Calculations on the band of the O-H stretch of hydrogen-bonded OH bonded to Si (one mode per cell) at the reacting site before the step O-H* + O-Hf(NEtMe)3* → (O)2Hf(NEtMe)2* + HNEtMe (earlier: Hf(NEtMe)4 binds at O-H and loses NEtMe as HNEtMe) on amorphous SiO₂ with a surface OH density of 4.1 nm⁻² (supercell cross-section 1.5 nm²) with rev-vdW-DF2 (remark: such values missed their lab check in r2SCAN+rVV10; one small patch, and a learned potential made the glass) yield a harmonic wavenumber of 2977 cm^-1. Calculations on the band of the bend of SiH bonded to three Si (6 modes per cell) at the reacting site after the step SiH2Cl2(g) → SiHCl2* + H* (at two bonded surface atoms (bare Si and bare Si)) on otherwise H-covered Si(110) (1.3 nm² cell) with r2SCAN+rVV10 (remark: the product may have lower forms) yield an intensity-weighted average harmonic wavenumber of 633 cm^-1 and a harmonic wavenumber after deuteration (H → D) of 481 cm^-1.